| crystal | space group | functional | result | observed |
|---|---|---|---|---|
| Ag₂HgSnS₄ | I4̄, tetragonal | HSE06 | calculated smallest direct gap 1.09 eV | Ag2HgSnS4 (wurtzite-stannite, Pmn21): band gap = 1.32 eV |
| RbF₃ | C2/m, monoclinic | PBE0 | calculated smallest direct gap 5.27 eV; D_calc 2.71 g/cm^3; ΔE vs. competing phases 11 meV/atom | - |